Computed values

melt-quenched amorphous Si22.8Li9.8B6.7O60.6 | r2SCAN (remark: a learned potential made the glass) | εs 4.82
melt-quenched amorphous Si22.7B12.8O64.5 | r2SCAN (remark: a learned potential made the glass) | εs 3.58
amorphous Ge15Sb15Se70 | r2SCAN (remark: a learned potential made the glass) | εs 13.3
amorphous Si67Y33 oxide | r2SCAN (remark: a learned potential made the glass) | εs 8.02